First-principles data

r²SCAN run on Mo2Se3Te in R3m, neutral molybdenum-on-tellurium antisite, relative to the pure elements, supercell of 24 atoms (remark: doubtful: it includes the strain energy of another functional's geometry) finished: formation energy = 3.9 eV
PBEsol run on MnAu4Al2 in I4/mmm, neutral aluminum monovacancy, relative to the pure elements, supercell of 28 atoms finished: formation energy = 1.7 eV